First-principles data

Q: What does optB88-vdW//r²SCAN+rVV10 give for the reaction Ru(tmm)(CO)3 → C7H5O3Ru* + H* (by C-H scission; Ru(tmm)(CO)3 = tricarbonyl(trimethylenemethane)ruthenium) at a full inhibitor layer of butanethiol (bound by BuSH → C4H9S* + ½ H2; 5.7 per nm²) on bare Ru(0001) (1.57 nm² cell) (remark: not checked against measurements; from a constrained structure, not a true saddle; the inhibitors move aside, over an unknown barrier)?
A: The E_TS relative to the separated reactants is 4.56 eV, the activation energy E_a referenced to the adsorbed state is 5.07 eV and the increase in TS energy caused by the inhibitor, relative to the uninhibited surface, each at its best site is 7.29 eV.

Task: estimate the HSE06-D3(BJ)//r²SCAN+rVV10 result for the reaction O-[C4H12NSi]* + Ti(NMe2)4 → O-Ti(NMe2)3* + [C4H12NSi]NMe2 (Ti(NMe2)4 = tetrakis(dimethylamido)titanium) at a full inhibitor layer of bis(dimethylamino)dimethylsilane (bound by SiMe2(NMe2)2 + H* → SiC4H12N* + C2H7N; 2.1 per nm²) on non-crystalline SiO2 with 4.1 surface OH groups per square nanometer (slab cell with a surface area of 1.45 nm²) (remark: not checked against measurements; an unconfirmed saddle; one patch of a glass that a learned potential made; the slab has a lower form).
Answer: E_TS relative to the separated reactants 1.68 eV and activation energy E_a referenced to the adsorbed state 2.45 eV

Task: estimate the rev-vdW-DF2//r²SCAN+rVV10 result for the reaction Hf(NMe2)4 → Hf(NMe2)3* + NMe2* (Hf(NMe2)4 = tetrakis(dimethylamido)hafnium) on unpassivated a-HfO2 slab without adsorbates (slab cell with a surface area of 1.19 nm²) (remark: r2SCAN+rVV10 missed its lab check on barriers; one patch of a glass that a learned potential made; other bonds change too).
Answer: E_TS relative to the separated reactants -2.93 eV

Q: What does HSE06-D3(BJ)//r²SCAN+rVV10 give for the reaction N-H* + Ru(EtCp)2 → N-Ru(EtCp)* + EtCpH (Ru(EtCp)2 = bis(ethylcyclopentadienyl)ruthenium) at a full inhibitor layer of acetylacetone (enol) (bound by Hacac + NH2* → C5H7O2* + NH3; 3.4 per nm²), less one molecule per cell, on amorphous Si3N4 with 4.3 NH2 and 4.3 NH per nm² (1.16 nm² cell) (remark: not checked against measurements; its edge-sharing tetrahedra may be unusually reactive; one patch of a glass that a learned potential made; the slab has a lower form)?
A: The E_TS relative to the separated reactants is 2.86 eV, the activation energy E_a referenced to the adsorbed state is 3.71 eV, the increase in TS energy caused by the inhibitor, relative to the uninhibited surface, each at its best site is 1.19 eV, the adsorbed-product state energy with respect to the isolated reactants is 2.22 eV and the ΔE_r for non-interacting reactants going to non-interacting products is 2.61 eV.

Task: estimate the HSE06-D3(BJ)//r²SCAN+rVV10 result for the reaction O-[C3H9Si]* + GaCl3 → O-GaCl2* + [C3H9Si]Cl at a full inhibitor layer of (dimethylamino)trimethylsilane (bound by SiMe3(NMe2) + H* → SiC3H9* + C2H7N; 2.7 per nm²) on amorphous Al2O3 with 7.2 OH per nm² (1.11 nm² cell) (remark: not checked against measurements; one patch of a glass that a learned potential made; the slab has a lower form).
Answer: E_TS relative to the separated reactants 0.23 eV, activation energy E_a referenced to the adsorbed state 1.61 eV, adsorbed-product state energy with respect to the isolated reactants -0.12 eV and ΔE_r for non-interacting reactants going to non-interacting products 0.12 eV

Q: What does rev-vdW-DF2//r²SCAN+rVV10 give for the reaction HfCpCl3 → C5H4Cl3Hf* + H* (by C-H scission; HfCpCl3 = trichloro(cyclopentadienyl)hafnium) at a full inhibitor layer of bis(dimethylamino)dimethylsilane (bound by SiMe2(NMe2)2 → SiC4H12N* + C2H6N*; 1.3 per nm²) on clean (110) surface of tungsten (slab cell with a surface area of 1.48 nm²) (remark: not checked against measurements; the inhibitors move aside, over an unknown barrier)?
A: The E_TS relative to the separated reactants is 1.00 eV, the activation energy E_a referenced to the adsorbed state is 1.48 eV, the increase in TS energy caused by the inhibitor, relative to the uninhibited surface, each at its best site is 3.45 eV and the adsorbed-product state energy with respect to the isolated reactants is 0.24 eV.

Task: estimate the r²SCAN+rVV10 result for the reaction [C5H7O2]* + AlMe2(OiPr) → Me* + [C5H7O2]AlMe(OiPr)* (AlMe2(OiPr) = isopropoxodimethylaluminium) at a full inhibitor layer of acetylacetone (enol) (bound by Hacac → C5H7O2* + ½ H2; 2.7 per nm²) on clean (111) surface of copper (slab cell with a surface area of 1.48 nm²) (remark: not checked against measurements; from a constrained structure, not a true saddle).
Answer: E_TS relative to the separated reactants -1.11 eV and activation energy E_a referenced to the adsorbed state 0.14 eV

Q: What does r²SCAN+rVV10 give for the reaction Ru(tmm)(CO)3 → Ru(tmm)(CO)2* + CO* (Ru(tmm)(CO)3 = tricarbonyl(trimethylenemethane)ruthenium) at a full inhibitor layer of aniline (bound by aniline → C6H6N* + ½ H2; 2.6 per nm²), less one molecule per cell, on clean (110) surface of molybdenum (slab cell with a surface area of 1.54 nm²) (remark: not checked against measurements; from a constrained structure, not a true saddle)?
A: The E_TS relative to the separated reactants is -3.72 eV, the activation energy E_a referenced to the adsorbed state is 1.59 eV and the increase in TS energy caused by the inhibitor, relative to the uninhibited surface, each at its best site is 1.63 eV.

Task: estimate the optB88-vdW//r²SCAN+rVV10 result for the reaction MoO2Cl2 → MoO2Cl* + Cl* at a full inhibitor layer of trimethoxy(propyl)silane (bound by Si(nPr)(OMe)3 → SiC6H15O3* + ½ H2; 1.8 per nm²) on bare Pt(111) (1.67 nm² cell) (remark: not checked against measurements; from a constrained structure, not a true saddle; the top may be a constrained point on the way into the layer).
Answer: E_TS relative to the separated reactants -0.42 eV and increase in TS energy caused by the inhibitor, relative to the uninhibited surface, each at its best site 0.68 eV

Q: What does r²SCAN+rVV10 give for the reaction [C6H6N]* + MoOCl4 → Cl* + [C6H6N]MoOCl3 at a full inhibitor layer of aniline (bound by aniline → C6H6N* + ½ H2; 4.5 per nm²) on bare TiN(100) (1.78 nm² cell) (remark: not checked against measurements; an unconfirmed saddle; other bonds change too)?
A: The E_TS relative to the separated reactants is -1.06 eV.

Q: What does r²SCAN on r²SCAN+rVV10 geometries give for the reaction Si-C + H2O → Si-OH + H-C of one molecule with one Si-C bond in a-SiBCN containing 8 at.% H (Si28B24N54C8H10 cell) (mean of representative bonds, n = 3) (remark: barely checked against measurements; the glass is a bond-switching model; this glass's gap and easiest reactions may be those of defects; probably about 0.2 eV too low, to judge by coupled cluster on molecules; many such bonds gave no path; at some sites the attacked bond doesn't fully break)?
A: The TS energy (relative to the isolated molecule and bare glass) is 3.06 eV and the barrier to reaction from the molecule's energetically most favourable state beside the bond is 1.91 eV.

Task: estimate the rev-vdW-DF2//r²SCAN+rVV10 result for the reaction O-H* + Ru(EtCp)2 → O-Ru(EtCp)* + EtCpH (Ru(EtCp)2 = bis(ethylcyclopentadienyl)ruthenium) at a full inhibitor layer of (dimethylamino)trimethylsilane (bound by SiMe3(NMe2) + H* → SiC3H9* + C2H7N; 3.4 per nm²), less one molecule per cell, on amorphous TiO2 with 4.1 OH per nm² (1.46 nm² cell) (remark: not checked against measurements; one patch of a glass that a learned potential made).
Answer: E_TS relative to the separated reactants 1.17 eV, activation energy E_a referenced to the adsorbed state 2.06 eV, increase in TS energy caused by the inhibitor, relative to the uninhibited surface, each at its best site 0.72 eV, adsorbed-product state energy with respect to the isolated reactants 0.16 eV and ΔE_r for non-interacting reactants going to non-interacting products 1.51 eV

Task: estimate the r²SCAN on r²SCAN+rVV10 geometries result for the reaction Si-O + H2 → Si-H + H-O of one molecule with one Si-O bond in P2O5-SiO2 glass with an atomic ratio Si:P of 8:1 (model composition Si32P4O74) (single 1.63 Å bond picked for low TS energy, attacked Si 4-fold coordinated by O, leaving O 2-fold coordinated by Si, bond angle at that O 127°) (remark: barely checked against measurements; the glass is a bond-switching model; probably about 0.2 eV too low, to judge by coupled cluster on molecules).
Answer: TS energy (relative to the isolated molecule and bare glass) 2.10 eV and barrier to reaction from the molecule's energetically most favourable state beside the bond 2.12 eV